Simulation summary

Formula	Space group	Functional	Remark	ω_max(Γ) [1/cm]
orthorhombic TaCr2N	Cmmm	GGA-PBEsol	without LO-TO splitting	661